| Formula | System | Theory | Remark | Result |
|---|---|---|---|---|
| rutile (titania) | Ru atom occupying a Ti lattice site (RuTi), charge +2, spin 1, about C2 symmetry, nucleus: Ti with 6 O at 1.83 to 2.12 Å, 3.04 Å from the atom with the most spin, mean of 2 alike | HSE06 | not checked against measurements | quadrupole coupling eQVzz/h of ⁴⁷Ti -16.6 MHz; field-gradient asymmetry η 0.88 |
| w-aluminum nitride | Ti atom occupying an Al lattice site (TiAl), charge -1, spin 1, about C3v symmetry, nucleus: Ti with 4 N at 2.07 to 2.22 Å, part of the defect and with the most spin | r²SCAN on HSE06 geometries | not checked against measurements | quadrupole coupling eQVzz/h of ⁴⁷Ti 5.98 MHz |